rutile (TiO₂), H interstitial (Hᵢ), charge 0, spin 1/2, about C1 symmetry, nucleus: Ti with 6 O at 1.91 to 2.00 Å, 3.5 Å from the atom with the most spin / HSE (remark: hardly checked against measurements for such a metal; much of the isotropic part may be the PAW potential's error; the orbital term is left out, and may be large) / ⁴⁷Ti hyperfine matrix eigenvalue with the smallest absolute value: -2.76 MHz / intermediate-magnitude principal value of the ⁴⁷Ti hyperfine tensor: -3.04 MHz / principal titanium-47 hyperfine parameter of greatest magnitude: -4.48 MHz / core-polarization contribution to the ⁴⁷Ti isotropic hyperfine coupling: 1.36 MHz